Calculations on rhombohedral In2SeS in R3m (under uniaxial strain of +1.5% in the [0001] direction) with PBE+D3(BJ) yield an energy relative to the unstrained cell of 0.514 meV/atom and a uniaxial stress, positive in tension of 0.417 GPa. Calculations on N-phase NaNbO3 (under uniaxial strain of +1.5% in the [0001] direction) with SevenNet-0 (machine-learned potential) yield an energy relative to the unstrained cell of 1.201 meV/atom and a uniaxial stress, positive in tension of 2.040 GPa. With SevenNet-l3i5 (machine-learned potential), we obtain for cubic V6GeSi in Pm-3 (under uniaxial strain of +1.2% in the [001] direction) an energy relative to the unstrained cell of 0.838 meV/atom and a uniaxial stress, positive in tension of 1.742 GPa. With PET-OMat-S (machine-learned potential), we obtain for monoclinic Sn2Si2Ge3C in Cm ((100)-plane biaxial strain: +1.5%) an energy relative to the unstrained cell of 3.896 meV/atom and a mean in-plane stress, positive in tension of 1.845 GPa.